DFT results

| Formula | Symmetry | Theory | Result | lab value |
|---|---|---|---|---|
| Li2PbGeS4 | #121 | r²SCAN | computed E_g 2.6 eV | band gap 2.41 eV (tetragonal) |
| NaIrSe2 | #166 | HSE06 | computed smallest valence-to-conduction band separation at the same k-point 1.90 eV; computed E_gap with SO coupling 1.76 eV | - |